Task: estimate the LAK on r2SCAN geometries result for an O atom (bonded to 2 In and 1 Ga; 3.61 Å from the defect) at an O vacancy holding one H (charge +1; as H on metal; the missing O was bonded to 2 In and 1 Zn; nearest metals In at 1.7 Å, In at 2.4 Å, Ga at 3.1 Å, Zn at 3.3 Å and In at 3.6 Å) in amorphous InGaZnO4 of low density (4.75 g/cm³) (remark: such values missed their lab check; a learned potential made the glass).
Answer: NQCC C_Q for ¹⁷O 4.06 MHz